Computed values

Within PET-OMat-S (machine-learned potential), trigonal GeSi2 (#156) is found to have a volume per atom of 21.4 Å³ per atom.